| Compound | Case | Functional | Remark | r‡(H–H), breaking bond [Å] | Absolute value of the transition-state imaginary frequency, frozen slab [1/cm] | Bader charge on the adsorbate in the transition state (net) [e] | ZPE correction to Ea,fwd [eV] |
|---|---|---|---|---|---|---|---|
| the reaction H2* → 2 H* on Al/Ni-terminated NiAl(110) precovered with 4.3 N(CH3)2 per nm² | 0.94 nm² cell | rev-vdW-DF2 | the barrier may be far too high, as the path may not begin at the reactant's lowest pose | 1.12 | 738 | -0.22 | 0.01 |
| reaction H2* → 2 H* on Si-terminated PtSi(011) (axes b < a < c) precovered with 5.1 CH3 per nm² | surface cell area 1.58 nm² | rev-vdW-DF2 | - | 1.17 | 862 | -0.01 | -0.01 |